Computed values

AlNbO4 (Pnc2) | HSE03 | theoretical energy band gap 4.38 eV
Ni3Sb (#59) | LAK | DOS within ~0.2 eV of EF 0.726 states/eV per atom
InAlO3 (#155), (0001) biaxial strain, ε = -1.5% | PBE+D4 | theoretical lowest direct band-gap energy E_dir 3.038 eV
K2PdC2 (#164) | DFT (PBE) | conduction-band effective mass 0.38 mₑ
ZrNb2V3N6 (#156), +2% uniaxial strain parallel to [0001] | DFT (PBE) | a 2.911 angstrom | cell parameter along the c axis 16.40 angstrom | volumetric mass density 7.089 g/cm³ | average nearest-neighbor distance 2.146 angstrom | minimum first-shell distance around N 2.079 angstrom | distance from N to its farthest first-shell neighbor 2.533 angstrom
Al5P2As2Sb (#44) | DFT (PBEsol) | VRH shear modulus G 38.59 GPa | VRH-averaged elastic modulus E 98.42 GPa | VRH Poisson's ratio 0.275 | HV (empirical estimate) 5.827 GPa | isotropic aggregate VP 6.073 km s⁻¹
SiGe3 (#63) | DFT (PBE) | lowest optical phonon frequency at Γ (imaginary shown as negative) 60.04 cm⁻¹
Sr2TiSnO6 (#87), -0.8% uniaxial strain parallel to [001] | DFT (PBEsol) | V/N 12.5 Å³ per atom